At the HSE06 level, MoNi2 (Fd-3m) (on the lattice of NbNi2) shows a calculated band gap Eg of 0.0 eV.